Calculated properties

Cd$_{3}$HgSb$_{4}$P$_{4}$ (space group R3m, #160) by DFT-PBEsol -> maximum zone-centre vibrational frequency of the computational cell 257.6 1/cm
AgInCl4 (space group I-4) by PET-MAD-S 1.6+D3(BJ) (machine-learned potential) -> minimum optical phonon frequency ω$_{min}$ at the Γ point (imaginary modes negative) 37.71 1/cm
HfVSi2C4 (space group P3m1) by SevenNet-0 (machine-learned potential) -> bulk elastic modulus 209 GPa
AgPbTeF (space group P4/nmm, #129), at 6 GPa by DFT-PBEsol -> static dielectric constant κ 37.4
YLu$_{2}$F$_{3}$Br$_{6}$ (space group C2/m, #12), -1% uniaxial strain along [001] by rVV10 (remark: without LO-TO splitting) -> ω$_{max}$(Γ) 510 1/cm
RuRhInSn (space group F$\bar{4}$3m, #216) by hybrid DFT (HSE06) -> mean atomic volume 16.3 Å^3/atom
MgZn$_{2}$S$_{2}$Te (space group P3m1, #156) by DFT (r2SCAN) -> enthalpy of formation -1.01 eV/atom
Cs$_{3}$RbAu$_{2}$Bi$_{2}$ (space group Pm, #6) by MACE-MPA-0 (machine-learned potential) (remark: doubtful: it relaxed to a cell whose proportions differ from the given one's by over 8%; without LO-TO splitting) -> ω$_{max}$(Γ) 144 1/cm
YNi4Sn (space group Cmmm) by rVV10 -> density of states within about 0.4 eV of the Fermi energy 0.861 states/eV per atom
Ti$_{3}$VC$_{2}$P$_{2}$ (space group P3m1, #156) by PET-OMAD-S (machine-learned potential) -> Voigt–Reuss–Hill shear modulus 135.5 GPa, Young's modulus (Voigt–Reuss–Hill average) 330.8 GPa, C11 319.8 GPa, C12 111.6 GPa, C13 137.2 GPa, C33 377.3 GPa
Ru$_{5}$Ge (space group P$\bar{3}$m1, #164) by PET-OMat-S (machine-learned potential) -> mean atomic volume 14.1 Å^3/atom
Hg3Zn5S8 (space group P3m1) by DFT-PBEsol -> minimum optical phonon frequency ω$_{min}$ at the Γ point (imaginary modes negative) 18.72 1/cm, lattice thermal conductivity perpendicular to the c axis at 300 K 2.157 W m-1 K-1, mean κ$_{lat}$ of the monoisotopic crystal at T = 300 K 1.712 W m-1 K-1